Co2Ni(001) surface in I41/amd (t_film = 15.5 Å) was studied in r²SCAN, where its DOS within ~0.2 eV of E_F equals 0.855 states/eV per atom and its largest local spin magnetic moment μ_spin equals 2.044 μ_B. Within HISS, a two-dimensional structure of SnS in Cmc21 (N = 2 layers) is found to have an E_vac − E_CBM of 3.07 eV. Measurements on SnS (Pnma) find an electron affinity of 3.65 eV (single crystal, 300 K, XPS and IPES). Ti2CAs in P63/mmc was studied in LAK, where its DOS within ~0.4 eV of E_F equals 0.545 states/eV per atom. A neutral carbon-site vacancy (V_C) in Y2CI2 in R-3m (35-atom supercell) was studied in r²SCAN0 (remark: doubtful: the k-mesh, or the interpolation on it, may be too coarse), where its theoretical widest DOS gap near the Fermi level E_F equals 1.333 eV, its theoretical energy gap between occupied and unoccupied states equals 1.333 eV, its net spin magnetic moment per cell equals 2 μ_B and its largest local spin magnetic moment μ_spin equals 0.143 μ_B. A neutral Mn vacancy (11-fold site) in CaMn6As4 in P-6m2 (33-atom cell) was studied in LDA (remark: not the ground state; doubtful: the result may owe much to the strain of another method's geometry), where its net spin magnetic moment per cell equals 50.57 μ_B and its largest local spin magnetic moment μ_spin equals 3.550 μ_B. The (101) surface of HfAgGe2 in P4/nmm (10.7 Å film) was studied in r²SCAN, where its work function equals 4.90 eV. Within HSE06, a neutral Sn-on-Y antisite in YPd2Sn in P63/mmc (32-atom cell, from the pure elements) (remark: doubtful: it includes the strain energy of another functional's geometry) is found to have a formation energy E_f of 1.95 eV. A neutral cadmium-site vacancy (V_Cd) (site 3 of 3) in Cd3Hg3SeTe5 in P1 (24-atom cell, chemical potentials of the pure elements) was studied in PBEsol+D3, where its formation energy E_f equals 1.85 eV. Within HSE06, the neutral hydrogen interstitial (H_i) in Cd2Zn2SSe3 in P3m1 (32-atom supercell) is found to have a theoretical widest DOS gap near the Fermi level E_F of 1.776 eV and a theoretical energy gap between occupied and unoccupied states of 0.000 eV. Within BEEF-vdW, MgLu3Rh3Cu2 in Amm2 (remark: doubtful: it includes the strain energy of another functional's geometry) is found to have a formation enthalpy of -0.57 eV atom⁻¹. Within GGA-PBEsol, HfZrCN(100) surface in I-4m2 (t_film = 11.5 Å) is found to have a γ_surf of 1.72 J/m^2. Within SCAN+rVV10, Rb3TaSe2Po2(110) surface in Fmm2 (t_film = 21.2 Å) is found to have an E_vac − E_CBM of 3.26 eV. Within MS1, the neutral hydrogen interstitial (H_i) in MnGa4Al in I4/mcm (24-atom supercell) is found to have a DOS within ~0.4 eV of E_F of 0.433 states/eV per atom, a spin polarisation in the vicinity of the Fermi level of -12.27 %, a net spin magnetic moment per cell of 6.663 μ_B and a largest local spin magnetic moment μ_spin of 1.829 μ_B. Ga3PAs2 in Pm was studied in SCAN, where its theoretical widest DOS gap near the Fermi level E_F equals 1.223 eV and its theoretical energy gap between occupied and unoccupied states equals 1.223 eV. Within GGA-PBEsol, Sc4PtCu2Al(11-20) surface in R-3m (t_film = 9.2 Å) is found to have a γ_surf of 1.39 J/m^2. Sc4AgZn2Al(10-10) surface in R-3m (t_film = 5.5 Å) was studied in GGA-PBEsol, where its DOS within ~0.2 eV of E_F equals 1.032 states/eV per atom.